amorphous multicomponent oxide with In, Ga and Zn cations in a mole ratio of 2:1:2, O atom (bonded to 2 In and 1 Ga; 1.97 Å from the defect) at interstitial H (charge +1; as a hydroxyl; nearest metals Zn at 2.4 Å, Zn at 2.5 Å, In at 2.8 Å, Ga at 3.0 Å and In at 3.1 Å); LAK on r2SCAN geometries (remark: such values missed their lab check; a learned potential made the glass); C_Q (e²qQ/h) of ¹⁷O 3.13 MHz
underdense amorphous InGaZnO4 of density 5.53 g/cm³, O atom (bonded to 1 Ga and 2 Zn at 1.84 to 1.95 Å), quenched structure 8, no defects; LAK on r2SCAN geometries (remark: such values missed their lab check; a learned potential made the glass); C_Q (e²qQ/h) of ¹⁷O 5.18 MHz
amorphous multicomponent oxide with In, Ga and Zn cations in a mole ratio of 4:1:1, O atom (bonded to 4 In; 2.59 Å from the defect) at an O vacancy holding one H (charge +1; as H on metal; the missing O was bonded to 3 In and 1 Ga; nearest metals In at 2.2 Å, In at 2.2 Å, In at 2.3 Å, Ga at 2.4 Å and In at 3.1 Å); HSE06 on r2SCAN geometries (remark: such values missed their lab check; a learned potential made the glass; the sign means little, as η is near 1); C_Q (e²qQ/h) of ¹⁷O 3.08 MHz
amorphous In-Ga-Zn oxide (In:Ga:Zn = 2:1:1), O atom (bonded to 1 In and 2 Ga; to 1 In, 2 Ga and 1 Zn without the defect; 2.60 Å from the defect) at interstitial H (charge -1; as a hydroxyl; nearest metals Ga at 2.4 Å, Zn at 2.6 Å, Ga at 2.6 Å, Ga at 2.6 Å and In at 2.9 Å); LAK on r2SCAN geometries (remark: such values missed their lab check; a learned potential made the glass; the structure isn't a minimum in HSE06; metals trap two of the electrons, and in HSE06 such forms are almost never as stable as charge +1; includes a lasting rearrangement of the glass); C_Q (e²qQ/h) of ¹⁷O 5.31 MHz
amorphous multicomponent oxide with In, Ga and Zn cations in a mole ratio of 5:1:6, O atom (bonded to 3 In and 1 Zn; to 2 In and 2 Zn without the defect; 2.06 Å from the defect) at an O vacancy holding one H (charge -1; as H on metal; the missing O was bonded to 1 In, 1 Ga and 1 Zn; nearest metals Ga at 1.6 Å, In at 2.2 Å, Zn at 2.9 Å, In at 3.3 Å and In at 3.5 Å); LAK on r2SCAN geometries (remark: such values missed their lab check; a learned potential made the glass; it may ionize in a larger cell; metals trap two of the electrons, and in HSE06 such forms are almost never as stable as charge +1); C_Q (e²qQ/h) of ¹⁷O -1.46 MHz
amorphous multicomponent oxide with In, Ga and Zn cations in a mole ratio of 1:3:2, O atom (bonded to 1 In, 2 Ga and 1 Zn; 3.22 Å from the defect) at an O vacancy (charge 0; the missing O was bonded to 3 In and 1 Ga; nearest metals Ga at 1.7 Å, In at 2.2 Å, In at 2.5 Å, In at 2.6 Å and Zn at 3.1 Å); HSE06 on r2SCAN geometries (remark: such values missed their lab check; a learned potential made the glass); C_Q (e²qQ/h) of ¹⁷O -1.85 MHz
amorphous multicomponent oxide with In, Ga and Zn cations in a mole ratio of 3:1:2, O atom (bonded to 3 In and 1 Zn; 3.78 Å from the defect) at an O vacancy holding two H (charge +2; as one H on metal and a hydroxyl; the missing O was bonded to 2 In and 1 Ga; nearest metals Ga at 1.8 Å, In at 2.2 Å, In at 2.4 Å, Ga at 3.4 Å and Zn at 3.5 Å); LAK on r2SCAN geometries (remark: such values missed their lab check; a learned potential made the glass; the sign means little, as η is near 1); C_Q (e²qQ/h) of ¹⁷O -1.53 MHz